Compound & Space group & System & Functional & Result \\
\hline
SnGe3 & P63mc & neutral Ge vacancy (next to 3 Ge and 1 Sn), 32-atom cell, Sn-rich & SevenNet-0 (machine-learned potential) & formation energy 0.9 eV \\
cubic Sn3ZnO4 & Pm-3m & - & DFT-PBEsol & density 6.875 g/cm³; mean distance to the nearest neighbour 2.447 Å; lattice constant a 4.895 Å; mean distance from Sn to its 6 nearest neighbours 2.447 Å \\